| Crystal | Space group | System | Functional | Distance from In to its farthest first-shell neighbor [Å] | Mean strain normal to the load axis [%] |
|---|---|---|---|---|---|
| In2Au4BiSb | Amm2 | +0.8% uniaxial strain along [010] | r²SCAN | 3.237 | -0.323 |